DFT results

At the DFT (PBE) level, ordered Ga0.8Al0.2P (space group Cm) (+2% biaxial strain in (001), no Poisson relaxation) shows a mean distance to the nearest neighbour of 2.405 Å, a shortest distance from Ga to its first shell of neighbours of 2.404 Å and a longest distance from Ga to its first shell of neighbours of 2.427 Å.
At the rev-vdW-DF2 level, boron nitride (space group Fmm2) (+2% strain along the [010] axis, no transverse cell relaxation) shows a mean distance to the nearest neighbour of 1.449 Å, a shortest distance from N to its first shell of neighbours of 1.449 Å and a longest distance from N to its first shell of neighbours of 1.449 Å.